DFT results

formula & symmetry & functional & result \\
\hline
rhombohedral cesium potassium indium chloride (Cs$_2$KInCl$_6$) & R-3, rhombohedral & DFT (r2SCAN) & ω$_{max}$(Γ) of the simulation cell 287.2 cm-1 \\
BaSrScSbO6 & Cm & DFT (PBEsol) & ΔE$_f$ -2.77 eV/atom \\
rhombohedral lanthanum bismuth arsenide (La$_2$BiAs) & R-3m, rhombohedral & PET-OMAD-S (machine-learned potential) & C$_{44}$ 35.51 GPa; polycrystalline Poisson's ratio ν (Hill average) 0.362; longitudinal sound speed in the polycrystalline material 3.171 km/s; speed of sound (shear waves, polycrystal) 1.475 km/s; Debye temperature from elastic constants 155.3 K \\
VCo3Ga4 & P4/mmm & MACE-MPA-0 (machine-learned potential) & cell volume per atom 12.6 Å³ per atom \\